compound & symmetry & case & theory & remark & result \\
\hline
monoclinic HfO2 & P21/c & Ba on Hf's site, charge -1, spin 1/2, about C1 symmetry, nucleus: O with 3 Hf at 2.05 to 2.12 Å, 2.66 Å from the atom with the most spin & r²SCAN on HSE06 geometries & this charge is never the stable one & eQV_zz/h at the ¹⁷O nucleus -0.56 MHz; net spin within the atom's Voronoi cell 0.029 electrons \\
alpha-aluminum(III) oxide & R3̄c, No. 167 & Y substituting for Al neighboring Zn substituting for Al, charge +1, spin 1, about C1 symmetry, nucleus: O with 2 Al at 1.89 to 1.91 Å, 1 Zn at 2.05 Å and 1 Y at 2.12 Å, 2.61 Å from the atom with the most spin & HSE06 & the sign means little, as η is near 1 & eQV_zz/h at the ¹⁷O nucleus -3.55 MHz; asymmetry parameter η 0.93 \\